DFT results

Crystal	Space group	Functional	Theoretical smallest direct band-gap energy Eg,dir [eV]	Theoretical energy gap including spin-orbit interaction [eV]
ZrPtSn	F-43m	HSE06	2.15	1.18